r²SCAN + one-dimensional multiphonon theory with HSE06 coupling run on monoclinic hafnium oxide, La on the Hf site complexed with an O monovacancy, on the O site with 3 Hf neighbours at a mean 2.08 Å, net spin 0 μB at charge +1 and 1 μB at charge 0 (remark: the host also self-traps holes; other routes probably dominate; such values missed their lab check badly, and real capture can be far faster) finished: direct MPE hole capture cross section at 300 K (initial charge 0) = 1.1e-24 cm²